First-principles data

Compound & Space group & Case & Theory & Result \\
\hline
Cr2SbTe & P-6m2 & -2.4% biaxial strain in the (0001) plane & DFT (r2SCAN) & density of states within about 0.2 eV of the Fermi energy 0.300 states/eV per atom; Fermi-surface average of vF 4.300 10⁵ m/s; spin polarization around the Fermi energy 92.19 %; max. atomic spin moment ms 3.642 Bohr magnetons; E(ε) − E(0) 9.980 meV atom⁻¹; mean in-plane normal stress in the tension-positive convention -3.026 GPa \\
PbTaCSn & P3m1 & - & DFT-PBE & density of states within about 0.2 eV of the Fermi energy 0.640 states/eV per atom \\
CoNiGeSi & Pmc2_1 & - & MS2 & density of states within about 0.2 eV of the Fermi energy 0.298 states/eV per atom \\
ScAl2As3 & P-6m2 & - & DFT-PBEsol & density of states within about 0.2 eV of the Fermi energy 0.237 states/eV per atom \\
ordered W0.5Mo0.5NI & P-6m2 & - & vdW-DF-cx & density of states within about 0.2 eV of the Fermi energy 0.418 states/eV per atom \\
Ag4AuCuSn2 & Amm2 & on the lattice of Ni4AuCuSn2 & DFT (r2SCAN) & density of states within about 0.2 eV of the Fermi energy 0.216 states/eV per atom \\
Ti2Mo2CN & Imm2 & +1.6% biaxial strain in the (100) plane & vdW-DF-C09 & density of states within about 0.2 eV of the Fermi energy 0.730 states/eV per atom \\
TaRu & P4/mmm & +3.6% uniaxial strain along [100], other dimensions held & DFT-PBE & density of states within about 0.2 eV of the Fermi energy 1.073 states/eV per atom; Fermi-surface average of vF 4.395 10⁵ m/s; E(ε) − E(0) 21.47 meV atom⁻¹; uniaxial stress σ (positive in tension) 11.72 GPa \\
ordered Cd0.5Zn0.5S0.75Te0.25 & Pmmm & - & DFT-PBEsol & density of states within about 0.2 eV of the Fermi energy 0.175 states/eV per atom \\
NbWS2Se2 & - & 2D form & GFN1-xTB (tight binding) & density of states within about 0.2 eV of the Fermi energy 0.745 states/eV per atom \\
Ta6Mo & C2/m & +2% uniaxial strain along [010] & DFT-PBEsol & density of states within about 0.2 eV of the Fermi energy 1.102 states/eV per atom; E(ε) − E(0) 3.895 meV atom⁻¹; uniaxial stress σ (positive in tension) 3.729 GPa \\
B2 NbRu & - & - & DFT-PBE & density of states within about 0.2 eV of the Fermi energy 1.634 states/eV per atom; Fermi-surface average of vF 3.131 10⁵ m/s \\